DFT results

Compound	Space group	Method	Formation energy [eV per atom]
tetragonal intermetallic V5Ru4Pt	P4/mmm, No. 123	r2SCAN meta-GGA	-0.3
monoclinic magnesium tin selenide MgSn2Se4	C2, No. 5	r²SCAN+rVV10	-0.6
monoclinic C6H8N4O6S2	C2/c, No. 15	r²SCAN+rVV10	-0.5
TiTcRhGe	F-43m	r2SCAN meta-GGA	-0.7
orthorhombic intermetallic YSc3Ag2	Pmc21, No. 26	r2SCAN meta-GGA	-0.2
trigonal intermetallic TiCo3Ga2	P-3m1, No. 164	r2SCAN meta-GGA	-0.4
tetragonal intermetallic SrAuZn3	I4mm, No. 107	r2SCAN meta-GGA	-0.4
monoclinic intermetallic Yb4Ni10Ga21	C2/m, No. 12	r2SCAN meta-GGA	-0.5
Mg3Ni4P4	Immm	r2SCAN meta-GGA	-0.6
Cs2CaPu3O12	P-1	r2SCAN meta-GGA	-2.6
trigonal zirconium manganese antimonide ZrMnSb2	P-3m1, No. 164	r2SCAN meta-GGA	-0.5
orthorhombic intermetallic Ti3AgZn4	Pmmm, No. 47	r2SCAN meta-GGA	-0.1
monoclinic intermetallic Hf2NiPd	C2/m, No. 12	r2SCAN meta-GGA	-0.6
trigonal barium lead thorium oxide Ba3Pb2ThO9	P-3m1, No. 164	r2SCAN meta-GGA	-2.5
monoclinic intermetallic La4Pt3Au5	Pm, No. 6	r2SCAN meta-GGA	-1.0
rhombohedral intermetallic Sc2HfZr4	R3m, No. 160	r2SCAN meta-GGA	0.0
YZr2In	P4/mmm	r2SCAN meta-GGA	-0.2
tetragonal intermetallic Ti3CuZn2	P4/mmm, No. 123	r2SCAN meta-GGA	-0.2
monoclinic Cs2SnH4F10	P21/c, No. 14	r2SCAN meta-GGA	-2.4
BeCrSnF6	P1	r²SCAN+U+rVV10	-2.8
orthorhombic intermetallic Ag3Au	Pmmn, No. 59	r2SCAN meta-GGA	-0.1
BaAu5Si2	Pnma	r2SCAN meta-GGA	-0.4
triclinic C7H15B10CoS2	P-1, No. 2	r²SCAN+rVV10	-0.1
orthorhombic lanthanum germanide La2Ge5	Cmmm, No. 65	r2SCAN meta-GGA	-0.6